Calculated properties

Formula & Case & Functional & Remark & Result \\
\hline
elementary step CH$_2$CHC* → CHCHC* + H* on the Al-terminated (110) surface of γ-TiAl & - & rev-vdW-DF2 & not checked against measurements & ΔE of reaction with adsorbates at infinite separation -0.43 eV \\
Si–O bond scission in SiO* to give Si* and O* on Co/Si-terminated CoSi(100) & - & optB88-vdW//rev-vdW-DF2 & not checked against measurements & ΔE of reaction with adsorbates at infinite separation 0.46 eV \\
the reaction PH2* → PH* + H* on Mo(110) & - & optB88-vdW//rev-vdW-DF2 & not checked against measurements & ΔE of reaction with adsorbates at infinite separation -1.04 eV \\
a-SiO$_2$ with an OH site density of 4.1 sites/nm² & reaction O-H* + Mo(C6H6)2 → O-Mo(C6H6)(C6H6·H)* at a full inhibitor layer of acetic acid (bound by AcOH + OH* → C2H3O2* + H2O; 3.4 per nm²), less one molecule per cell,, in-plane cell area 1.45 nm² & r2SCAN+rVV10 & not checked against measurements; a spectator ligand has slipped on or left its metal; a structure isn't fully relaxed; one patch of a glass that a learned potential made; the slab has a lower form & energy of the adsorbed products relative to the separated reactants 0.35 eV \\
amorphous WO3 with 4.1 OH per nm² (a model of tungsten's native oxide), carrying the product of O-H* + MoO2Cl2 → O-MoO2Cl* + HCl & reaction MoO2Cl* + H2 → MoHO2* + HCl, in-plane cell area 1.46 nm² & r2SCAN+rVV10 & not checked against measurements; one patch of a glass that a learned potential made; the precursor's own reaction is doubtful & energy of the adsorbed products relative to the separated reactants 1.06 eV; net reaction energy with reactants and products at infinite separation 1.40 eV; ΔE$_{rxn}$ (separated reactants → separated products, surface annealed) 1.20 eV; product desorption energy 0.34 eV \\
dissociation of adsorbed SiF$_2$CH$_3$ into adsorbed SiFCH$_3$ and an adsorbed F atom on Si-terminated PtSi(011) (axes b < a < c) & - & rev-vdW-DF2 & not checked against measurements & ΔE of reaction with adsorbates at infinite separation -0.03 eV \\
the reaction C2H6* → 2 CH3* on Ni(111) & - & r2SCAN+rVV10//rev-vdW-DF2 & not checked against measurements & ΔE of reaction with adsorbates at infinite separation -0.12 eV \\
reaction Ru(chd)* → Ru* + chd* on Ru(0001) & chd: 1,3-cyclohexadiene & optB88-vdW//rev-vdW-DF2 & this method puts whole depositions too far uphill & ΔE of reaction with adsorbates at infinite separation -0.01 eV \\